Simulation summary

reaction CH2NH* → CH2* + NH* on Si/Ti-terminated C54-TiSi2(131) (axes a < b < c) by RPBE//rev-vdW-DF2 (remark: not checked against measurements) => energy of reaction with all species adsorbed separately -0.91 eV
GaInZnO4 (space group R3m, no. 160), vanadium on the gallium site, ordered approximant, net defect charge +2 e by DFT-PBEsol (remark: its small supercell probably lowers the symmetry) => on-site IFC of V (softest axis) 20.5 eV/Å², V self-force constant in the principal direction of intermediate stiffness 39.6 eV/Å², on-site IFC of V (stiffest axis) 39.6 eV/Å²
gaseous Si(OH)4, name: tetrahydroxysilane by r²SCAN-D4//ωB97X-D3(BJ) (remark: not checked against measurements) => vertical IE 10.93 eV, adiabatic ionization energy 10.52 eV
NbSi2 (space group P6_222, no. 180), free-standing [10-10] nanowire (d = 0.45 nm), 9 atoms per unit cell, composition Nb3Si6 by DFT-r2SCAN (remark: this method missed its lab check on elements' work functions; partly reconstructed from the ideal cut) => work function Φ 4.58 eV
single F-for-O substitution in an amorphous oxide with cation composition In:Ga:Zn = 2:1:1, at an O site with original bond lengths of 1.83 and 1.88 Å (Ga–O) and 2.12 Å (In–O) by DFT-HSE06 (remark: a learned potential made the glass; not checked against measurements; one site in one model) => transition level ε(+1/-1) measured down from the CBM -0.87 eV
polar orthorhombic (Pca21) ZrO2 with Si on 6.25% of the cation sites, clamped to the polar phase's (001) plane at +1% biaxial strain, in its own lowest orientation, one quasi-random Zr30Si2O64 cell by DFT (LDA) (remark: not checked against measurements; the best-oriented polar phase is strongly distorted) => smallest pseudocubic lattice constant 4.969 Å, intermediate-length cell edge in the pseudocubic setting 5.054 Å, longest pseudocubic lattice parameter 5.289 Å
one Zn atom on free-standing monolayer h-BN with a single B vacancy whose 3 rim atoms are replaced by O, at the saddle point for penetration through the sheet by r²SCAN+rVV10 => perpendicular distance from the mid-plane of the sheet 1.07 Å, atoms-in-molecules (AIM) charge on Zn 1.13 e, Zn magnetic moment (Hirshfeld) 0.20 μ_B, total magnetisation 0 μ_B, closest Zn–O distance 1.81 Å, E_def of the sheet 6.37 eV
amorphous In-Ga-Zn-O (In:Ga:Zn = 1:1:4), O atom (bonded to 4 Zn; to 3 Zn without the defect; 3.60 Å from the defect) at an O vacancy holding two H (charge 0; as two H on metals; the missing O was bonded to 4 Zn; nearest metals Zn at 1.9 Å, Zn at 2.0 Å, Zn at 2.1 Å, Zn at 2.1 Å and Zn at 3.7 Å) by DFT-r2SCAN (remark: not checked against measurements; a learned potential made the glass; includes a lasting rearrangement of the glass; with the core hole its sign may differ) => initial-state O 1s core-level binding energy shift relative to the O average in the defect-free film -0.21 eV, defect-induced initial-state shift in the O 1s binding energy of the same atom 0.30 eV